Within r²SCAN, B4NiTm (Pbam, #55) is found to have an EFG Vzz (Ni) of 2.93 ×10²¹ V/m², a nickel electric field gradient (EFG) asymmetry parameter of 0.30, a Ni quadrupolar coupling constant CQ (absolute value) of 11.5 MHz and a highest ν_NQR(Ni) of 5.82 MHz. Within r²SCAN, CoCr2NiTa2 (Amm2, #38) is found to have an EFG Vzz (Co) of -3.03 ×10²¹ V/m², a cobalt electric field gradient (EFG) asymmetry parameter of 0.46, a Co quadrupolar coupling constant CQ (absolute value) of 30.8 MHz, a highest ν_NQR(Co) of 6.45 MHz, an EFG Vzz (Ni) of 1.14 ×10²¹ V/m² and a nickel electric field gradient (EFG) asymmetry parameter of 0.47. Ba2IrNSe (P4/mmm) was studied in r2SCAN+rVV10, where its EFG Vzz (Ba) equals -12.7 ×10²¹ V/m², its barium electric field gradient (EFG) asymmetry parameter equals 0.99, its Ba quadrupolar coupling constant CQ (absolute value) equals 72.5 MHz, its highest ν_NQR(Ba) equals 41.8 MHz, its EFG Vzz (N) equals -4.57 ×10²¹ V/m² and its nitrogen electric field gradient (EFG) asymmetry parameter equals 0.00. Within r2SCAN+rVV10, Ag2Se4Ta (P-42m, #111) is found to have an EFG Vzz (Ag) of -4.70 ×10²¹ V/m², a silver electric field gradient (EFG) asymmetry parameter of 0.27, an EFG Vzz (Ta) of -4.96 ×10²¹ V/m², a tantalum electric field gradient (EFG) asymmetry parameter of 0.00, a Ta quadrupolar coupling constant CQ (absolute value) of 380 MHz and a highest ν_NQR(Ta) of 81.4 MHz. Li4Tl4Y5 (I4/m, #87) was studied in r²SCAN, where its EFG Vzz (Li) equals -0.09 ×10²¹ V/m², its lithium electric field gradient (EFG) asymmetry parameter equals 0.84, its Li quadrupolar coupling constant CQ (absolute value) equals 0.087 MHz, its highest ν_NQR(Li) equals 0.048 MHz, its EFG Vzz (Tl) equals 37.0 ×10²¹ V/m² and its thallium electric field gradient (EFG) asymmetry parameter equals 0.67. Hf2K2S5 (C2/c, #15) was studied in r2SCAN+rVV10, where its EFG Vzz (K) equals -1.23 ×10²¹ V/m², its potassium electric field gradient (EFG) asymmetry parameter equals 0.61, its K quadrupolar coupling constant CQ (absolute value) equals 1.80 MHz, its highest ν_NQR(K) equals 0.951 MHz, its EFG Vzz (Hf) equals 17.2 ×10²¹ V/m² and its hafnium electric field gradient (EFG) asymmetry parameter equals 0.36. GaMo2Ru3 (P4/mmm, #123) was studied in r²SCAN, where its EFG Vzz (Mo) equals 4.31 ×10²¹ V/m², its molybdenum electric field gradient (EFG) asymmetry parameter equals 0.00, its Mo quadrupolar coupling constant CQ (absolute value) equals 2.29 MHz, its highest ν_NQR(Mo) equals 0.688 MHz, its EFG Vzz (Ga) equals -2.22 ×10²¹ V/m² and its gallium electric field gradient (EFG) asymmetry parameter equals 0.00. BV (I41/amd, #141) was studied in r²SCAN, where its EFG Vzz (V) equals -1.00 ×10²¹ V/m², its vanadium electric field gradient (EFG) asymmetry parameter equals 0.74, its V quadrupolar coupling constant CQ (absolute value) equals 1.26 MHz, its highest ν_NQR(V) equals 0.253 MHz, its EFG Vzz (B) equals 0.13 ×10²¹ V/m² and its boron electric field gradient (EFG) asymmetry parameter equals 0.22. DyTlZn (P63/mmc, #194) was studied in r²SCAN, where its EFG Vzz (Zn) equals 5.26 ×10²¹ V/m², its zinc electric field gradient (EFG) asymmetry parameter equals 0.00, its Zn quadrupolar coupling constant CQ (absolute value) equals 15.5 MHz, its highest ν_NQR(Zn) equals 4.66 MHz, its EFG Vzz (Tl) equals 13.4 ×10²¹ V/m² and its thallium electric field gradient (EFG) asymmetry parameter equals 0.00. Within r²SCAN, Al2FeMn (Pmmm, #47) is found to have an EFG Vzz (Mn) of 2.47 ×10²¹ V/m², a manganese electric field gradient (EFG) asymmetry parameter of 0.05, a Mn quadrupolar coupling constant CQ (absolute value) of 19.7 MHz, a highest ν_NQR(Mn) of 5.91 MHz, an EFG Vzz (Fe) of -2.49 ×10²¹ V/m² and an iron electric field gradient (EFG) asymmetry parameter of 0.11. CsFeScTe3 (P21/m, #11) was studied in r2SCAN+rVV10, where its EFG Vzz (Sc) equals 0.68 ×10²¹ V/m², its scandium electric field gradient (EFG) asymmetry parameter equals 0.85, its Sc quadrupolar coupling constant CQ (absolute value) equals 3.64 MHz and its highest ν_NQR(Sc) equals 0.719 MHz. Within r2SCAN+rVV10, Cl4F2TiTl2 (C2/m, #12) is found to have an EFG Vzz (Cl) of 7.47 ×10²¹ V/m², a chlorine electric field gradient (EFG) asymmetry parameter of 0.69, a Cl quadrupolar coupling constant CQ (absolute value) of 14.7 MHz, a highest ν_NQR(Cl) of 7.93 MHz, an EFG Vzz (F) of 3.67 ×10²¹ V/m² and a fluorine electric field gradient (EFG) asymmetry parameter of 0.31. AlInNa2S4 (I-4, #82) was studied in r2SCAN+rVV10, where its EFG Vzz (In) equals 5.43 ×10²¹ V/m², its indium electric field gradient (EFG) asymmetry parameter equals 0.00, its In quadrupolar coupling constant CQ (absolute value) equals 101 MHz, its highest ν_NQR(In) equals 16.9 MHz, its EFG Vzz (Al) equals 1.51 ×10²¹ V/m² and its aluminum electric field gradient (EFG) asymmetry parameter equals 0.00. Ba4Sb4Si (P42/nmc, #137) was studied in r2SCAN+rVV10, where its EFG Vzz (Sb) equals 35.4 ×10²¹ V/m², its antimony electric field gradient (EFG) asymmetry parameter equals 0.27, its Sb quadrupolar coupling constant CQ (absolute value) equals 465 MHz and its highest ν_NQR(Sb) equals 138 MHz. SrY2Ga6 (P6/mmm) was studied in r²SCAN, where its EFG Vzz (Ga) equals 1.76 ×10²¹ V/m², its gallium electric field gradient (EFG) asymmetry parameter equals 0.79, its Ga quadrupolar coupling constant CQ (absolute value) equals 7.29 MHz and its highest ν_NQR(Ga) equals 4.01 MHz. Al2MgPd2Zn (P-3m1, #164) was studied in r²SCAN, where its EFG Vzz (Al) equals -0.07 ×10²¹ V/m², its aluminum electric field gradient (EFG) asymmetry parameter equals 0.00, its Al quadrupolar coupling constant CQ (absolute value) equals 0.233 MHz and its highest ν_NQR(Al) equals 0.070 MHz. Ag4InSr (F-43m, #216) was studied in r²SCAN, where its EFG Vzz (Sr) equals 0.00 ×10²¹ V/m², its EFG Vzz (Ag) equals -8.32 ×10²¹ V/m², its silver electric field gradient (EFG) asymmetry parameter equals 0.00 and its EFG Vzz (In) equals 0.00 ×10²¹ V/m². Ho2O7Ru2 (Fd-3m, #227) was studied in r²SCAN, where its EFG Vzz (Ru) equals -15.3 ×10²¹ V/m², its ruthenium electric field gradient (EFG) asymmetry parameter equals 0.04, its Ru quadrupolar coupling constant CQ (absolute value) equals 171 MHz and its highest ν_NQR(Ru) equals 51.2 MHz. Within r2SCAN+rVV10, Br6Cs2RhTl (Fm-3m, #225) is found to have an EFG Vzz (Cs) of 0.00 ×10²¹ V/m², an EFG Vzz (Tl) of 0.00 ×10²¹ V/m², an EFG Vzz (Rh) of 0.00 ×10²¹ V/m², an EFG Vzz (Br) of 40.7 ×10²¹ V/m², a bromine electric field gradient (EFG) asymmetry parameter of 0.00 and a Br quadrupolar coupling constant CQ (absolute value) of 304 MHz. Within r²SCAN, Ag3Ba2CaSn4 (P-4m2, #115) is found to have an EFG Vzz (Ba) of 6.15 ×10²¹ V/m², a barium electric field gradient (EFG) asymmetry parameter of 0.47, a Ba quadrupolar coupling constant CQ (absolute value) of 35.1 MHz, a highest ν_NQR(Ba) of 18.2 MHz, an EFG Vzz (Ca) of -1.09 ×10²¹ V/m² and a calcium electric field gradient (EFG) asymmetry parameter of 0.00. Au5Pd5Sc2 (C2/m, #12) was studied in r²SCAN, where its EFG Vzz (Sc) equals 0.69 ×10²¹ V/m², its scandium electric field gradient (EFG) asymmetry parameter equals 0.52, its Sc quadrupolar coupling constant CQ (absolute value) equals 3.67 MHz and its highest ν_NQR(Sc) equals 0.764 MHz. V14MoAl (P4/mmm) was studied in r²SCAN, where its EFG Vzz (Al) equals 0.19 ×10²¹ V/m², its aluminum electric field gradient (EFG) asymmetry parameter equals 0.00, its Al quadrupolar coupling constant CQ (absolute value) equals 0.658 MHz and its highest ν_NQR(Al) equals 0.197 MHz. Within r²SCAN, Mn2PdAu (Pmmm) is found to have an EFG Vzz (Mn) of 1.89 ×10²¹ V/m², a manganese electric field gradient (EFG) asymmetry parameter of 0.08, a Mn quadrupolar coupling constant CQ (absolute value) of 15.1 MHz, a highest ν_NQR(Mn) of 4.53 MHz, an EFG Vzz (Pd) of -5.39 ×10²¹ V/m² and a palladium electric field gradient (EFG) asymmetry parameter of 0.22. AgF5PdRb (Imma, #74) was studied in r²SCAN, where its EFG Vzz (Rb) equals -3.51 ×10²¹ V/m², its rubidium electric field gradient (EFG) asymmetry parameter equals 0.45, its Rb quadrupolar coupling constant CQ (absolute value) equals 11.3 MHz, its highest ν_NQR(Rb) equals 5.85 MHz, its EFG Vzz (Ag) equals 13.9 ×10²¹ V/m² and its silver electric field gradient (EFG) asymmetry parameter equals 0.01.